Calculated properties

Calculations on the gas-phase dissociative ionization e⁻ + MgCp(SiH3) → Mg(SiH3)⁺ + Cp + 2 e⁻ with ωB97M-V//ωB97X-D3(BJ) (remark: not checked against measurements) yield a thermochemical threshold energy at 0 K of 10.04 eV.

With CCSD(T)//ωB97X-D3(BJ), we obtain for the gas-phase dissociative ionization e⁻ + ZrCl4(NCMe) → ZrCl3(NCMe)⁺ + Cl + 2 e⁻ (NCMe: acetonitrile) (remark: not checked against measurements) a thermochemical threshold energy at 0 K of 10.59 eV.

With B2GP-PLYP-D3(BJ)//ωB97X-D3(BJ), we obtain for the gas-phase dissociative ionization e⁻ + ScH(iPr)2 → Sc(iPr)2 + H⁺ + 2 e⁻ (remark: not checked against measurements) a thermochemical threshold energy at 0 K of 16.81 eV.

Calculations on the gas-phase dissociative ionization e⁻ + ZrCl2(OiPr) → ZrCl2⁺ + OiPr + 2 e⁻ with CCSD(T)//ωB97X-D3(BJ) (remark: not checked against measurements) yield a thermochemical threshold energy at 0 K of 12.79 eV.

Calculations on the gas-phase dissociative ionization e⁻ + HfCl2(OiPr) → HfCl2 + OiPr⁺ (rearranged) + 2 e⁻ with CCSD(T)//ωB97X-D3(BJ) (remark: not checked against measurements; spin-contaminated) yield a thermochemical threshold energy at 0 K of 11.05 eV.

With ωB97M-V//ωB97X-D3(BJ), we obtain for the gas-phase dissociative ionization e⁻ + W(CO)5(PMe3) → W(CO)4(PMe3)⁺ + CO + 2 e⁻ (remark: not checked against measurements; far from the other functionals) a thermochemical threshold energy at 0 K of 8.90 eV.

With B2GP-PLYP-D3(BJ)//ωB97X-D3(BJ), we obtain for the gas-phase dissociative ionization e⁻ + TaCl3(OiPr)2 → TaCl3(OiPr)⁺ + OiPr + 2 e⁻ (remark: not checked against measurements) a thermochemical threshold energy at 0 K of 10.66 eV.

With CCSD(T)//ωB97X-D3(BJ), we obtain for the gas-phase dissociative ionization e⁻ + Pt(MeCp) → Pt⁺ + MeCp + 2 e⁻ (remark: not checked against measurements; a large triples correction) a thermochemical threshold energy at 0 K of 11.56 eV.

With B2GP-PLYP-D3(BJ)//ωB97X-D3(BJ), we obtain for the gas-phase ion-pair formation e⁻ + SnH3(hmds) → SnH2(hmds)⁺ + H⁻ + e⁻ (hmds: bis(trimethylsilyl)amido) (remark: not checked against measurements) a thermochemical threshold energy at 0 K of 9.04 eV.

Calculations on the gas-phase dissociative ionization e⁻ + MnCp(CO)(N2) → Mn(CO)(N2)⁺ + Cp + 2 e⁻ with PBE0-D3(BJ)//ωB97X-D3(BJ) (remark: not checked against measurements; a ground state's spin is unsure) yield a thermochemical threshold energy at 0 K of 9.64 eV.

With B2GP-PLYP-D3(BJ)//ωB97X-D3(BJ), we obtain for the gas-phase dissociative electron attachment e⁻ + Co(CO)(NO)(NMe3) → Co(NO)(NMe3)⁻ (as loosely held pieces) + CO (remark: not checked against measurements; another form is lower in this method) a thermochemical threshold energy at 0 K of 1.60 eV.

Calculations on the gas-phase ion-pair formation e⁻ + Y(NH2)(NMe2)2 → Y(NH2)(NMe2)⁺ + NMe2⁻ + e⁻ with CCSD(T)//ωB97X-D3(BJ) (remark: not checked against measurements) yield a thermochemical threshold energy at 0 K of 8.49 eV.